First-principles data

Q: What does PBEsol give for tungsten incorporated on the tantalum sublattice (W(Ta)) (site 2 of 2) in Ti3Ta2NbRu6 (space group P4mm) (substitution level 1/4)?
A: The substitution energy E_sub is 1.20 eV.

Task: estimate the HSE06 result for Pd substituting for Cu (next to 5 Al, 2 Cu and 3 Pt) in Pt2Cu3Al4 (space group P2/m) (1 in 12).
Answer: substitution energy E_sub -1.44 eV

Task: estimate the MS-PBEl result for silver incorporated on the titanium sublattice (Ag(Ti)) in ordered Hf0.5Ti0.5B2 (space group I-4m2) (substitution level 1/9) (remark: doubtful: it includes the strain energy of another functional's geometry).
Answer: substitution energy E_sub 6.38 eV

Task: estimate the OFR2 result for tungsten incorporated on the selenium sublattice (W(Se)) (site 1 of 3) in HfSe3 (hafnium triselenide) (space group P21/m) (substitution level 1/24) (remark: doubtful: it includes the strain energy of another functional's geometry).
Answer: substitution energy E_sub 1.64 eV

Q: What does r2SCAN give for Se substituting for Ti in tetragonal SrTiO3 (space group I4/mcm) (1 in 8)?
A: The substitution energy E_sub is 9.65 eV.

Q: What does OFR2 give for scandium incorporated on the hafnium sublattice (Sc(Hf)) (site 1 of 2) in ordered Hf0.75Zr0.25C (space group P4/mmm) (substitution level 1/12) (remark: doubtful: it includes the strain energy of another functional's geometry)?
A: The substitution energy E_sub is 1.09 eV.

Q: What does r2SCAN+D4 give for indium incorporated on the cadmium sublattice (In(Cd)) (site 1 of 4) in Cd6S5Se (space group R3) (substitution level 1/12) (remark: doubtful)?
A: The substitution energy E_sub is 1.15 eV.

Q: What does rev-vdW-DF2 give for nitrogen incorporated on the sulfur sublattice (N(S)) (site 2 of 2) in TaW3S2Se6 (space group P3m1) (substitution level 1/6)?
A: The substitution energy E_sub is 1.78 eV.

Q: What does TM give for As substituting for Te in NiAs-type MgTe (space group P63/mmc) (1 in 24) (remark: doubtful: it includes the strain energy of another functional's geometry)?
A: The substitution energy E_sub is 1.59 eV.

Q: What does GAM give for nickel incorporated on the copper sublattice (Ni(Cu)) (site 2 of 2) in Cu3Sn (space group I4/mmm) (substitution level 1/24) (remark: doubtful: it includes the strain energy of another functional's geometry)?
A: The substitution energy E_sub is -0.49 eV.

Task: estimate the HSE06 result for polonium incorporated on the sulfur sublattice (Po(S)) in In2S2Se (space group I41md) (substitution level 1/16).
Answer: substitution energy E_sub 0.73 eV

Task: estimate the HSE06+D3(BJ) result for aluminum incorporated on the indium sublattice (Al(In)) (4-fold site) in In2Te3 (indium(III) telluride) (space group P1) (substitution level 1/14).
Answer: substitution energy E_sub -0.20 eV

Task: estimate the AM05 result for Br substituting for S (site 1 of 2) in 4H-ZnS (space group P63mc) (1 in 16) (remark: doubtful: it includes the strain energy of another functional's geometry).
Answer: substitution energy E_sub 2.11 eV

Q: What does rev-vdW-DF2 give for Br substituting for Te in Sc2AsTe (space group R-3m) (1 in 7) (remark: doubtful: it includes the strain energy of another functional's geometry)?
A: The substitution energy E_sub is -0.11 eV.

Q: What does PBEsol give for tin incorporated on the arsenic sublattice (Sn(As)) (site 5 of 6) in In7As6Sb (space group P1) (substitution level 1/12)?
A: The substitution energy E_sub is 1.12 eV.

Task: estimate the HSE06 result for nickel incorporated on the silver sublattice (Ni(Ag)) in AgNCO (space group P21/m) (substitution level 1/8) (remark: doubtful: it includes the strain energy of another functional's geometry).
Answer: substitution energy E_sub -0.33 eV

Task: estimate the HSE06 result for antimony incorporated on the tellurium sublattice (Sb(Te)) in Be3ZnTe4 (space group P-43m) (substitution level 1/32) (remark: doubtful: the cell isn't fully relaxed).
Answer: substitution energy E_sub 2.12 eV

Q: What does r2SCAN give for tin incorporated on the zirconium sublattice (Sn(Zr)) (next to 2 C and 4 N) in HfZrCN (space group P4mm) (substitution level 1/12)?
A: The substitution energy E_sub is 6.15 eV.

Q: What does PET-OMat-S (machine-learned potential) give for lutetium incorporated on the platinum sublattice (Lu(Pt)) in pyrite-type platinum pernitride (substitution level 1/8)?
A: The substitution energy E_sub is -2.66 eV.

Task: estimate the r2SCAN result for zirconium incorporated on the titanium sublattice (Zr(Ti)) (site 1 of 2) in NbTi2SnS8 (space group C2) (substitution level 1/8) (remark: doubtful: it includes the strain energy of another functional's geometry).
Answer: substitution energy E_sub -0.75 eV

Q: What does HSE06 give for antimony incorporated on the selenium sublattice (Sb(Se)) in NpOSe (space group P4/nmm) (substitution level 1/8) (remark: doubtful: it includes the strain energy of another functional's geometry)?
A: The substitution energy E_sub is -1.29 eV.

Q: What does MACE-MPA-0+D3(BJ) (machine-learned potential) give for rubidium incorporated on the barium sublattice (Rb(Ba)) in Ba2ThAg2Se5 (space group C2/m) (substitution level 1/6)?
A: The substitution energy E_sub is 2.06 eV.

Q: What does PET-OMat-S (machine-learned potential) give for Hg substituting for Ga (site 1 of 3) in Ga5AlN6 (space group Pmm2) (1 in 20)?
A: The substitution energy E_sub is 4.58 eV.

Q: What does LDA give for cadmium incorporated on the silver sublattice (Cd(Ag)) in IrAgCu6 (space group P4/mmm) (substitution level 1/4) (remark: doubtful: it includes the strain energy of another functional's geometry)?
A: The substitution energy E_sub is -0.17 eV.

Q: What does AM05 give for calcium incorporated on the iron sublattice (Ca(Fe)) in awaruite (Ni3Fe) (substitution level 1/8) (remark: doubtful: it includes the strain energy of another functional's geometry)?
A: The substitution energy E_sub is 1.55 eV.

Q: What does PBEsol give for Cl substituting for S in CdZn2STe2 (space group Imm2) (1 in 5)?
A: The substitution energy E_sub is 0.80 eV.

Q: What does r2SCAN give for thallium incorporated on the mercury sublattice (Tl(Hg)) in stannite Cu2HgGeTe4 (substitution level 1/4)?
A: The substitution energy E_sub is 0.32 eV.

Q: What does HSE06 give for nickel incorporated on the silicon sublattice (Ni(Si)) (next to 3 Co, 3 Mo, 1 Ru and 3 Si) in Mo3RuCo2Si3 (space group P3m1) (substitution level 1/12) (remark: doubtful: the cells may differ in a second way, such as a distortion that only some of them made, so their differences needn't come from the stated change)?
A: The substitution energy E_sub is 2.28 eV.

Task: estimate the TM result for Sr substituting for Ca (4-fold site) in Ca4PdN2 (space group Cmcm) (1 in 16) (remark: doubtful: it includes the strain energy of another functional's geometry).
Answer: substitution energy E_sub 0.20 eV

Q: What does LDA give for cadmium incorporated on the zinc sublattice (Cd(Zn)) (site 1 of 3) in Sr2Pt3Zn4In (space group C222) (substitution level 1/12) (remark: doubtful: it includes the strain energy of another functional's geometry)?
A: The substitution energy E_sub is 0.33 eV.

Q: What does PET-MAD-S 1.6 (machine-learned potential) give for Cu substituting for Ag in Ti2Ag (space group I4/mmm) (1 in 9)?
A: The substitution energy E_sub is 0.07 eV.

Task: estimate the rVV10 result for antimony incorporated on the selenium sublattice (Sb(Se)) in BeSe (beryllium selenide) (space group P4/nmm) (substitution level 1/16).
Answer: substitution energy E_sub 2.99 eV